First-principles data

Calculations on an extra Ga atom in amorphous SiOₓ with x = 1.75 (charge 0, mean over cells' lowest sites) with r²SCAN (remark: this method missed its lab check; the glass is a bond-switching model) yield a shortest Ga–X distance (X = any atom) of 2.38 Å.
With r²SCAN, we obtain for Ga_Si at the C-core 90° Shockley partial in the basal plane of carborundum [P6_3mc] (4H polytype, Burgers vector 1/3⟨1-100⟩, line along ⟨11-20⟩, glide plane (0001), core structure: glide set, with the single-period reconstruction, one defect per 12.3 Å of line) a shortest interatomic distance to Ga at the core in charge state -1 of 2.00 Å, a Löwdin Q(Ga), core site, charge state -1 of 0.54 e, a distance r from the core center, most stable site, charge state -1 of 3.1 Å and a percentage excess in Voronoi volume, in the pristine core, at its preferred site in charge state -1 of 6.3 %.